DFT results

Task: estimate the r²SCAN result for the (10-12) surface plane of SnCdTb in P6<sub>3</sub>/mmc, hexagonal.
Answer: work function Φ 4.02 eV

Q: What does r²SCAN give for the (012) surface of Ba2CuSn3 in Fmmm?
A: The work function Φ is 3.35 eV.

Q: What does r²SCAN give for the (001) surface plane of Ni<sub>4</sub>Re<sub>3</sub> in I4/mmm, tetragonal (treated as non-magnetic)?
A: The work function Φ is 4.39 eV.

Q: What does r²SCAN give for the (02-1) surface of Ni7PdSi8 in P-1 (no spin)?
A: The work function Φ is 4.93 eV.

Task: estimate the r2SCAN+rVV10 result for the (101) surface plane of Ti<sub>2</sub>BN in Cmcm, orthorhombic.
Answer: work function Φ 3.67 eV

Task: estimate the r²SCAN result for the (021) surface plane of CuCsSe<sub>2</sub> in Pmmm, orthorhombic.
Answer: work function Φ 3.16 eV

Task: estimate the r²SCAN result for the (10-12) surface plane of VNbGeC in P-3m1, trigonal.
Answer: work function Φ 3.82 eV

Task: estimate the r²SCAN result for the (100) surface plane of Co<sub>4</sub>Mn<sub>3</sub>Ge in I4/mmm, tetragonal.
Answer: work function Φ 4.45 eV

Q: What does r²SCAN give for the (332) surface plane of V<sub>2</sub>B in I4/mcm, tetragonal?
A: The work function Φ is 4.42 eV.

Task: estimate the r²SCAN result for the (310) surface of KB6 in Pm-3m.
Answer: work function Φ 3.51 eV

Task: estimate the r2SCAN+rVV10 result for the (111) surface plane of MnP-type nickel monogermanide (treated as non-magnetic).
Answer: work function Φ 4.72 eV

Q: What does r²SCAN give for the (015) surface of TcNi2 in Immm (no spin)?
A: The work function Φ is 5.16 eV.

Q: What does r²SCAN give for the (100) surface plane of Al<sub>5</sub>Se<sub>8</sub> in F-43m, cubic?
A: The work function Φ is 5.86 eV.

Task: estimate the r²SCAN result for the (11-22) surface plane of C40 niobium disilicide in P6<sub>2</sub>22, hexagonal.
Answer: work function Φ 4.48 eV
Experimentally, NbSi2 (P6222) has a work function of 4.34 eV.

Q: What does r²SCAN give for the (0001) surface plane of Sn<sub>5</sub>GaMn<sub>6</sub>Zr in P-6m2, hexagonal?
A: The work function Φ is 4.53 eV.

Task: estimate the r2SCAN+rVV10 result for the (010) surface plane of ZrSb in Cmcm, orthorhombic.
Answer: work function Φ 4.58 eV

Task: estimate the r²SCAN result for the (100) surface plane of Zr<sub>4</sub>AsTe<sub>5</sub> in C2/m, monoclinic.
Answer: work function Φ 5.03 eV

Task: estimate the r²SCAN result for the (110) surface of Ba3Nb2S7 in I4/mmm.
Answer: work function Φ 4.42 eV

Q: What does r2SCAN+rVV10 give for the (116) surface plane of D023-Ga<sub>3</sub>Zr?
A: The work function Φ is 4.31 eV.

Task: estimate the r²SCAN result for the (001) surface plane of SnPt<sub>2</sub> in I4/mmm, tetragonal.
Answer: work function Φ 4.69 eV

Q: What does r²SCAN give for the (0001) surface plane of AlIrMg<sub>2</sub> in P6<sub>3</sub>/mmc, hexagonal?
A: The work function Φ is 3.13 eV.

Task: estimate the r²SCAN result for the (331) surface plane of Be<sub>2</sub>IrTi in Fm-3m, cubic.
Answer: work function Φ 4.24 eV

Q: What does r²SCAN give for the (112) surface plane of AlFe<sub>6</sub>Ge in P4/mmm, tetragonal?
A: The work function Φ is 4.68 eV.

Q: What does r²SCAN give for the (100) surface plane of AlBeTa<sub>4</sub> in P4/mcc, tetragonal?
A: The work function Φ is 4.34 eV.

Q: What does r2SCAN+rVV10 give for the (011) surface plane of AlHf<sub>3</sub>N in Cmcm, orthorhombic?
A: The work function Φ is 3.84 eV.

Q: What does r²SCAN give for the (411) surface plane of Cu<sub>8</sub>Rh in I4/mmm, tetragonal?
A: The work function Φ is 4.65 eV.

Q: What does r2SCAN+rVV10 give for the (0001) surface plane of CuRhBa<sub>2</sub> in P6<sub>3</sub>/mmc, hexagonal?
A: The work function Φ is 2.61 eV.

Q: What does r²SCAN give for the (10-11) surface plane of InBiO<sub>2</sub> in P6<sub>3</sub>/mmc, hexagonal?
A: The work function Φ is 4.51 eV.

Task: estimate the r²SCAN result for the (112) surface plane of GaCo<sub>4</sub>Mn<sub>3</sub> in I4/mmm, tetragonal.
Answer: work function Φ 4.10 eV

Q: What does r²SCAN give for the (101) surface plane of GaLa<sub>2</sub>P in Cmcm, orthorhombic?
A: The work function Φ is 3.01 eV.

Q: What does r²SCAN give for the (010) surface plane of CuNi<sub>9</sub>Ta<sub>2</sub> in C2/m, monoclinic (treated as non-magnetic)?
A: The work function Φ is 4.62 eV.

Q: What does r²SCAN give for the (110) surface plane of tetragonal Ruddlesden–Popper La-4310?
A: The work function Φ is 5.06 eV.